formula; symmetry; theory; bulk modulus B0 [GPa]
GaPtCoTi; I-4m2, #119; HSE06; 210
PbSr3S4; P4/mmm, #123; PBEsol; 55
KNaCdSn; F-43m; PET-OMat-S (machine-learned potential); 20
V2Mg2O7; C2/m, #12; PBEsol; 111
RbCsS; R-3m, #166; PET-OMAD-S (machine-learned potential); 16
MoTa3Si2; Fmm2, #42; PBEsol; 233
BiSbIn2O6; R3, #146; r²SCAN; 50
Al3Rh2Mn; P4/mmm, #123; PBEsol; 186
Tl8PdNi3; Pm-3m, #221; HSE06; 60
VAg3Se4; P-43m, #215; PET-MAD-S 1.6+D3(BJ) (machine-learned potential); 21
Nb2MgCaB8; Immm, #71; PET-OMat-S (machine-learned potential); 198
V2Ti2C3; I4/mmm, #139; PBEsol; 249